ScNi2Al3 (P6/mmm)
functional: r²SCAN
interband ε2 (3 eV): 11
interband ε2 (5 eV): 8.9

Pd6Hf5Mg (Immm)
functional: r²SCAN
interband ε2 (3 eV): 6.4
interband ε2 (5 eV): 13

IrNb4Ti4 (I4/mmm)
functional: r²SCAN
interband ε2 (0.5 eV): 124
interband ε2 (0.75 eV): 81
interband ε2 (1 eV): 49
interband ε2 (1.25 eV): 37
interband ε2 (1.5 eV): 37
interband ε2 (2 eV): 26

Rh4RuTi5 (P4/mmm)
functional: r²SCAN
interband ε2 (0.5 eV): 56
interband ε2 (0.75 eV): 29
interband ε2 (1 eV): 19
interband ε2 (1.25 eV): 18
interband ε2 (1.5 eV): 17
interband ε2 (2 eV): 16

SnAlSc2C (P4/mmm)
functional: r²SCAN
interband ε2 (3 eV): 17
interband ε2 (5 eV): 8.4

Tc4U2La3 (C2/m)
functional: r²SCAN
interband ε2 (0.5 eV): 83
interband ε2 (0.75 eV): 60
interband ε2 (1 eV): 52
interband ε2 (1.25 eV): 44
interband ε2 (1.5 eV): 39
interband ε2 (2 eV): 26

TaHf2Si2 (P4/mbm)
functional: r²SCAN
interband ε2 (0.5 eV): 46
interband ε2 (0.75 eV): 33
interband ε2 (1 eV): 29
interband ε2 (1.25 eV): 27
interband ε2 (1.5 eV): 25
interband ε2 (2 eV): 17

Ti2V2Mo3 (R-3m)
functional: r²SCAN
interband ε2 (0.5 eV): 100
interband ε2 (0.75 eV): 63
interband ε2 (1 eV): 51
interband ε2 (1.25 eV): 36
interband ε2 (1.5 eV): 29
interband ε2 (2 eV): 25

AlZnAu4 (C2/c)
functional: r²SCAN
interband ε2 (0.5 eV): 91
interband ε2 (0.75 eV): 69
interband ε2 (1 eV): 50
interband ε2 (1.25 eV): 36
interband ε2 (1.5 eV): 29
interband ε2 (2 eV): 20

GaMg14Sb (Amm2)
functional: r²SCAN
interband ε2 (3 eV): 4.4
interband ε2 (5 eV): 1.1

Sr2Ru12P7 (P-6)
functional: r²SCAN
interband ε2 (0.5 eV): 67
interband ε2 (0.75 eV): 43
interband ε2 (1 eV): 30
interband ε2 (1.25 eV): 31
interband ε2 (1.5 eV): 31
interband ε2 (2 eV): 23

PtSrAs (P6_3/mmc)
functional: r²SCAN
interband ε2 (3 eV): 5.0
interband ε2 (5 eV): 5.4

Sr2Ag2Ge (C2/c)
functional: r²SCAN
interband ε2 (3 eV): 8.0
interband ε2 (5 eV): 3.7

LaTe2 (lanthanum ditelluride) (P4/nmm)
functional: r2SCAN+rVV10
interband ε2 (0.5 eV): 3.0
interband ε2 (0.75 eV): 1.1
interband ε2 (1 eV): 0.97
interband ε2 (1.25 eV): 1.1
interband ε2 (1.5 eV): 1.6
interband ε2 (2 eV): 3.7

Ba3CaB24 (P4/mmm)
functional: r²SCAN
interband ε2 (3 eV): 5.7
interband ε2 (5 eV): 7.7

GaPdNb (P6_3/mmc)
functional: r²SCAN
interband ε2 (0.5 eV): 63
interband ε2 (0.75 eV): 33
interband ε2 (1 eV): 27
interband ε2 (1.25 eV): 32
interband ε2 (1.5 eV): 25
interband ε2 (2 eV): 25

Ta2Te (C2/m)
functional: r²SCAN
interband ε2 (3 eV): 15
interband ε2 (5 eV): 13

PdAu4 (C2/m)
functional: r²SCAN
interband ε2 (0.5 eV): 38
interband ε2 (0.75 eV): 17
interband ε2 (1 eV): 8.9
interband ε2 (1.25 eV): 10
interband ε2 (1.5 eV): 12
interband ε2 (2 eV): 13

Cu5Te2Se2 (C2/m)
functional: r²SCAN
interband ε2 (0.5 eV): 55
interband ε2 (0.75 eV): 33
interband ε2 (1 eV): 20
interband ε2 (1.25 eV): 10
interband ε2 (1.5 eV): 5.0
interband ε2 (2 eV): 2.4

Zn4Au3PdBa2 (P-4m2)
functional: r²SCAN
interband ε2 (3 eV): 5.8
interband ε2 (5 eV): 5.1

SmNiSi2 (Cmcm)
functional: r²SCAN
interband ε2 (3 eV): 14
interband ε2 (5 eV): 9.3

TaHfMg (Cmme)
functional: r²SCAN
interband ε2 (0.5 eV): 104
interband ε2 (0.75 eV): 64
interband ε2 (1 eV): 46
interband ε2 (1.25 eV): 31
interband ε2 (1.5 eV): 22
interband ε2 (2 eV): 21

AgCuCaGe2 (I-4m2)
functional: r²SCAN
interband ε2 (0.5 eV): 28
interband ε2 (0.75 eV): 22
interband ε2 (1 eV): 18
interband ε2 (1.25 eV): 11
interband ε2 (1.5 eV): 9.6
interband ε2 (2 eV): 9.1

RuMnSi2 (P4/mmm)
functional: r²SCAN
interband ε2 (3 eV): 15
interband ε2 (5 eV): 5.6